{"formula": "SrMn₃Al₉", "sg": "C2/m", "xc": "r²SCAN", "ρ_calc [g/cc]": 3.81, "E_compound − E_competing phases [meV/atom]": 31, "E_coh per atom [eV/atom]": 3.61, "DOS at the Fermi level [per eV per atom]": 0.38}
{"formula": "Sc₂Ti₂O₇(201̄) slab", "sg": "C2/m", "xc": "r²SCAN", "surface energy σ [J m⁻²]": 1.10}
{"formula": "MnFeAl(112̄0) slab", "sg": "P6₃/mmc", "xc": "r²SCAN", "remark": "perhaps lowered by a distortion", "surface energy σ [J m⁻²]": 1.92}
{"formula": "Y₆MnBi₂", "sg": "P6̄2m", "xc": "r2SCAN+rVV10", "volume [Å3/atom]": 28.8}
{"formula": "Ga₈Ta₇VF₄₈", "sg": "P1", "xc": "r²SCAN", "computed Eg [eV]": 0.98}
{"formula": "KIrS₂", "sg": "R3̄m", "case": "neutral V_S", "xc": "r²SCAN", "vacancy-induced change in total magnetic moment [μ_B]": 0.00}
{"formula": "NbPdSi(101) slab", "sg": "Pnma", "xc": "LDA", "surface energy σ [J m⁻²]": 2.68}
{"formula": "RbSr₂As₅", "sg": "Cmc2₁", "case": "Hᵢ", "xc": "r2SCAN+rVV10, against HSE06's band edges", "deepest defect energy level (above the VBM or below the CBM, whichever is closer) [eV]": 0.38, "donor ionization energy [eV]": 0.66, "acceptor charge transition level referenced to the VBM [eV]": 0.38, "ΔE_form(H_i, q = +1) at the VBM [eV]": 1.01}